Calculated properties

r2SCAN+rVV10 gives As1 Au2 Te1 (Cm) a DOS at the Fermi level of 0.31 per eV per atom.
r2SCAN predicts that Ti6IrN4 (Cmcm) has a DOS at the Fermi level of 0.49 per eV per atom.
r2SCAN gives Mg$_{2}$Au$_{8}$In intermetallic (Immm) a DOS at the Fermi level of 0.26 per eV per atom.
r2SCAN predicts that SrCaAgAu (F-43m) has a DOS at the Fermi level of 0.69 per eV per atom.
r2SCAN predicts that ScZrAl$_{2}$ intermetallic (Pmma) has a DOS at the Fermi level of 0.60 per eV per atom.
r2SCAN gives Cu$_{2}$RuGa intermetallic (P4/mmm) a DOS at the Fermi level of 0.37 per eV per atom.
r2SCAN predicts that YNbB4 (P6/mmm) has a DOS at the Fermi level of 0.16 per eV per atom.
r2SCAN gives Sc$_{3}$CoPd$_{2}$ intermetallic (P4/mmm) a DOS at the Fermi level of 0.43 per eV per atom.
r2SCAN gives cobalt hafnium germanide (Co$_{2}$HfGe) (Fm-3m) a DOS at the Fermi level of 0.17 per eV per atom.
r2SCAN+rVV10 predicts that francium thallium copper bromide (Fr$_{2}$TlCuBr$_{6}$) (Fm-3m) has a DOS at the Fermi level of 0.30 per eV per atom.
r2SCAN gives scandium aluminum germanide (Sc$_{4}$Al$_{3}$Ge) (Pmm2) a DOS at the Fermi level of 0.76 per eV per atom.
r2SCAN predicts that Y2CoRu3Si4 (P-4m2) has a DOS at the Fermi level of 0.44 per eV per atom.
r2SCAN gives Ta5Ru6Pd (Immm) a DOS at the Fermi level of 0.48 per eV per atom.
r2SCAN predicts that lithium neodymium antimonide (Li$_{3}$NdSb$_{2}$) (P-3m1) has a DOS at the Fermi level of 0.016 per eV per atom.
r2SCAN predicts that ScRh2Sn (I4/mmm) has a DOS at the Fermi level of 0.30 per eV per atom.
r2SCAN gives MnCuAu4 (P4/mmm) a DOS at the Fermi level of 0.30 per eV per atom.
r2SCAN gives Ti$_{11}$Ni$_{4}$Zn$_{9}$ intermetallic (Cmmm) a DOS at the Fermi level of 0.61 per eV per atom.
r2SCAN+rVV10 gives lanthanum rhodium sulfide (La$_{2}$RhS) (Cmcm) a DOS at the Fermi level of 0.59 per eV per atom.
r2SCAN predicts that Na$_{2}$ZnSn$_{3}$ intermetallic (Cm) has a DOS at the Fermi level of 0.20 per eV per atom.
r2SCAN gives La$_{6}$IrAg$_{5}$ intermetallic (Cmmm) a DOS at the Fermi level of 0.87 per eV per atom.
r2SCAN gives La2Pd4In3 (Cmce) a DOS at the Fermi level of 0.63 per eV per atom.
r2SCAN+rVV10 predicts that FrPaZrTe5 (Pmma) has a DOS at the Fermi level of 0.19 per eV per atom.
r2SCAN predicts that cobalt iridium sulfide (CoIrS$_{4}$) (P2$_{1}$/c) has a DOS at the Fermi level of 0.10 per eV per atom.
r2SCAN+rVV10 predicts that Y4Bi2SbAs (P2/m) has a DOS at the Fermi level of 0.12 per eV per atom.
r2SCAN gives TiNb6Mo3 (P21/m) a DOS at the Fermi level of 0.92 per eV per atom.
r2SCAN gives YScMgAg (P4mm) a DOS at the Fermi level of 0.90 per eV per atom.
r2SCAN predicts that Y$_{2}$Au$_{4}$InAl$_{3}$ intermetallic (P-4m2) has a DOS at the Fermi level of 0.45 per eV per atom.
r2SCAN predicts that Sc5Rh4Ag (P4/mmm) has a DOS at the Fermi level of 0.38 per eV per atom.
r2SCAN gives Ag5ZnGa (P4/mmm) a DOS at the Fermi level of 0.35 per eV per atom.
r2SCAN predicts that NbCo6Al5 (Cmmm) has a DOS at the Fermi level of 0.34 per eV per atom.
r2SCAN predicts that lithium manganese neptunium selenide (Li$_{3}$Mn$_{2}$NpSe$_{6}$) (C2/m) has a DOS at the Fermi level of 0.41 per eV per atom.
r2SCAN gives Ca$_{5}$Sn$_{2}$ intermetallic (Cccm) a DOS at the Fermi level of 0.17 per eV per atom.